Task: estimate the rev-vdW-DF2//r²SCAN+rVV10 result for the reaction Hf(NO3)4 → HfN4O12* (with its ring open) at a full inhibitor layer of acetic acid (bound by AcOH → C2H3O2* + ½ H2; 7.4 per nm²), less one molecule per cell, on clean W(110) surface (simulation cell cross-section 1.48 nm²) (remark: not checked against measurements; the inhibitors move aside, over an unknown barrier).
Answer: reaction energy to the adsorbed products, relative to the separated reactants -2.18 eV

Q: What does r²SCAN+rVV10//rev-vdW-DF2 give for CH₂CHCHCH₂* → CH₂CHCCH₂* + H* on Ir(111) (remark: the same calculation in rev-vdW-DF2 missed its lab check)?
A: The E_a from the adsorbed reactant is 0.21 eV and the transition-state energy relative to the gas-phase reactant is -2.62 eV.

Task: estimate the r²SCAN on PBEsol geometries result for Cl randomly substituted for N in tetragonal W₂N [I4₁/amd] (N-site fraction 19%, overall site fraction 6.2/100) (remark: the lattice partly rebuilt itself on relaxing; a cell changed shape, which a film might not allow; not fully relaxed).
Answer: approximate W share of the projected DOS at the Fermi level 94 %, approximate N share of the projected DOS at the Fermi level 5 % and approximate Cl share of the projected DOS at the Fermi level 1 %

Q: What does r²SCAN with HSE06 band edges give for a substitutional Sn impurity at the Cu site in cubic Cu₂O [Pn3̄m] (chemical potentials referenced to the elemental phases) (remark: not converged with the cell's size; not checked against measurements)?
A: The defect formation energy E^f for a mid-gap Fermi level is 0.50 eV and the q minimizing the formation energy E_f(q) at E_F = E_g/2 above the VBM is 1 e.

Task: estimate the r²SCAN-D4//ωB97X-D3(BJ) result for the gas-phase dissociative ionization e⁻ + V(OMe) → V + OCH3⁺ (rearranged) + 2 e⁻ (remark: not checked against measurements; a ground state's spin is unsure).
Answer: thermochemical reaction threshold ΔE(0 K) 11.80 eV

Q: What does scalar-relativistic PBE0 give for an isolated pair of neutral B and N atoms (lowest electronic state found, head-on collision, by centre-of-mass energy) (remark: not checked against measurements)?
A: The classical turning point at 1 eV is 0.974 angstrom, the classical turning point at 3 eV is 0.938 angstrom, the classical turning point at 10 eV is 0.853 angstrom, the classical turning point at 30 eV is 0.723 angstrom, the classical turning point at 100 eV is 0.520 angstrom and the classical turning point at 300 eV is 0.3308 angstrom.

Task: estimate the rev-vdW-DF2//r²SCAN+rVV10 result for the reaction SbH3(g) → SbH2* + H* (dissociative adsorption) at two neighbouring rebonded atoms at a step's foot (bare Si and bare Si) on clean stepped Si(001)-2×1 with rebonded SB steps (periodic surface cell, 4.73 nm²) (remark: not checked against measurements; a structure isn't fully relaxed; its electronic state is in doubt; the steps were kept buckled, though a level form with spins is lower in some methods).
Answer: energy of reaction, from isolated reactants to product -2.52 eV

Task: estimate the rev-vdW-DF2//r²SCAN+rVV10 result for the reaction 1/2 H2(g) → H(surface) on initially bare NiAl(110), after adsorbing 1.1 H per nm² (0.92 nm² cell) (remark: r2SCAN+rVV10 missed its lab check).
Answer: mean differential reaction energy over the range from zero to this coverage -0.29 eV

Q: What does rev-vdW-DF2 give for Ni(111) (FM state) with Ru on one Ni site 4.0 Å deep?
A: The signed vertical distance of Ru above the clean slab's top atoms is -3.98 angstrom, the off-center displacement of Ru is 0.03 angstrom, the Ru–Ni nearest-neighbour distance is 2.48 angstrom, the AIM atomic charge q_Ru is -0.03 e, the change in the slab's magnetic moment is -0.1 μB and the largest atomic displacement in the host lattice is 0.07 angstrom.

Task: estimate the DD-r²SCAN result for Au at an interstitial site in α-quartz SiO₂ [P3₂21] (net magnetization 0 μB (q = +1), 1 μB (q = 0)) (remark: one charge is never the lowest (negative U); from an extrapolated curve; such barriers missed their lab check, and real ones can be far lower).
Answer: height of the crossing point above the initial-state minimum in the configuration coordinate diagram, electron capture at q = +1 0.38 eV

Q: What does r²SCAN+rVV10 give for a top La atom (originally bonded to 9 F) carrying 1 HCOO (the surface has 1 F fewer) on (0001) surface of LaF₃ (1.33 nm^2 surface supercell)?
A: The net Bader charge on the La atom is 2.39 e, the overall QTAIM (Bader) charge of the ligands is -0.78 e, the outward displacement Δz of the lanthanum atom is -0.03 angstrom, the shortest La–surface bond length is 2.39 angstrom and the number of bonds still linking the La atom to the surface is 8.

Task: estimate the r²SCAN-D4//ωB97X-D3(BJ) result for the gas-phase ion-pair formation e⁻ + norbornadiene → C7H7⁺ (SMILES C1=CC2C=C[C]1C2) + H⁻ + e⁻ (parent molecule: bicyclo[2.2.1]hepta-2,5-diene) (remark: not checked against measurements).
Answer: thermochemical reaction threshold ΔE(0 K) 11.14 eV

Task: estimate the optB88-vdW//rev-vdW-DF2 result for the reaction Cu(CH₃CH(CH₂)CH₃)* → Cu* + CH₃CH(CH₂)CH₃* on Al-terminated θ-CuAl₂(001) (remark: the same calculation in rev-vdW-DF2 missed its lab check).
Answer: E_a from the adsorbed reactant 0.38 eV

Q: What does RPBE give for Co_1 on clean TiN(100) (without surface reaction) (remark: the same calculation in r2SCAN+rVV10 missed its lab check)?
A: The atomic binding energy to the surface, referenced to the atom in vacuum (positive if bound) is 1.86 eV.

Q: What does HSE06 on r²SCAN geometries give for a Zn atom (bonded to 4 O at 1.92 to 2.03 Å) in amorphous indium zinc oxide with an atomic In:Zn ratio of 1:3 (quenched, defect-free, sample ID 1) (remark: such values missed their lab check; a learned potential made the glass)?
A: The ⁶⁷Zn NMR quadrupolar coupling parameter C_Q is -15.6 MHz.

Q: What does r2SCAN give for Ru on Ta's site at the stacking fault on (0001) in TaSi2 [P6222] (with a shift of 1/6[2-1-10])?
A: The Bader charge of Ru at the site nearest the fault plane is -0.56 e, the d_min(Ru–X) at the site nearest the fault plane, X = any neighboring atom is 2.594 angstrom, the ruthenium Bader net charge away from the fault (bulk-like site) is -0.58 e, the d_NN(Ru) far from the fault is 2.567 angstrom and the V_rel (far from the fault) is -5.1 Å³.

Task: estimate the rev-vdW-DF2 result for CH₃C adsorbed on Ru(101̄1) (cell cross-section 0.93 nm^2) (remark: a forced packing, past saturation).
Answer: work function at a coverage of 11.9 per nm² 3.31 eV and q_Bader per adsorbate (average, 11.9 nm⁻²) -0.43 e

Q: What does CCSD(T)//ωB97X-D3(BJ) give for the vapor-phase ligand metathesis of NbI₅ with AlH(CH₃)₂ giving NbHI₄ and Al(CH₃)₂I (remark: not checked against measurements)?
A: The enthalpy change from reactants to products at 298 K is -76.0 kJ mol⁻¹.

Task: estimate the HSE06 on r²SCAN geometries result for a Zn atom (neighbours O at 1.95, 1.99 and 2.03 Å; H at 1.65 Å; nearest metal Ga at 2.74 Å; 1.65 Å from the defect) at an O vacancy holding one H (charge -1; as H on metal; the missing O was bonded to 2 Ga and 1 Zn; nearest metals Ga at 1.4 Å, Ga at 1.4 Å, Zn at 1.9 Å, Ga at 3.8 Å and In at 3.8 Å) in amorphous InGaZnO4 of low density (5.24 g/cm³) (remark: such values missed their lab check; a learned potential made the glass; metals trap two of the electrons, and in HSE06 such forms are almost never as stable as charge +1).
Answer: ⁶⁷Zn NMR quadrupolar coupling parameter C_Q 16.6 MHz and quadrupole asymmetry parameter η 0.83

Task: estimate the r²SCAN+rVV10 result for the etch step *NbF2 + *F → NbF3(g) (the Nb is an adatom, and takes F from the terrace) on Nb(110) whose terrace holds 7.3 F atoms per nm² (1.23 nm^2 surface supercell) (remark: not checked against measurements; the open-shell product is less sure).
Answer: overall activation barrier including product desorption (maximum energy increase from any state to a subsequent one) 4.09 eV

Task: estimate the HSE06 result for amorphous gallium zinc oxide (Ga:Zn = 1:5) with self-trapped holes forming a peroxide defect of charge +2 (on atoms within a few angstroms of one oxygen site at the valence band top, originally bonded to zinc atoms at 1.89, 1.90 and 1.92 Å) (remark: a learned potential made the glass; not checked against measurements, and a related check on crystals missed; one site in one model).
Answer: (2+/0) thermodynamic transition level below the conduction band edge 1.92 eV and (2+/0) thermodynamic transition level above the valence band edge 0.66 eV

Task: estimate the HSE06 result for a substitutional Si impurity at the Zr site in monoclinic ZrO₂ [P2₁/c] (lowest-energy configuration for each charge state) (remark: the supercell may bias an open shell's anisotropy; not checked against measurements).
Answer: lowest of the three principal elastic dipole components, charge +1, Fermi level pinned to the VBM (positive = lattice dilation) -12.1 eV, middle of the three eigenvalues of the elastic dipole P, charge state q = +1, Fermi level pinned at the VBM, P > 0 for expansion 7.4 eV and largest principal elastic dipole component, q = +1, Fermi level referenced to and set at the VBM (positive sign for lattice dilation) 15.6 eV

Q: What does r²SCAN+rVV10//rev-vdW-DF2 give for the reaction of adsorbed MoO₂(NH₂)Br₂ to form adsorbed MoO₂(HBr)(NH)Br at the molybdenum/nitrogen-terminated (001) face of beta-phase Mo₂N (remark: this method puts whole depositions too far uphill)?
A: The Δ_rE for separately adsorbed species is 1.73 eV.

Q: What does transition-state theory on optB88-vdW//r²SCAN+rVV10 give for MoO2Cl2 adsorbed on a full inhibitor layer of butylphosphonic acid (bound by BuPO3H2 + OH* → PC4H10O3* + H2O; 4.7 per nm²), less one molecule per cell, on non-crystalline Ta₂O₅ with 4.7 surface OH groups per square nanometer (simulation cell cross-section 1.27 nm²) (remark: not checked against measurements; one patch of a glass that a learned potential made; the reference layer relaxed to a lower form; the slab has a lower form; with estimated vibrations)?
A: The Arrhenius activation energy E_a,des for desorption of the intact molecule, T = 400 °C is 1.23 eV, the log10 k_des (k_des in s⁻¹) for desorption of the intact molecule at 250 °C is 6.0, the log10 k_des (k_des in s⁻¹) for desorption of the intact molecule at 400 °C is 8.7 and the log10 k_des (k_des in s⁻¹) for desorption of the intact molecule at 550 °C is 10.3.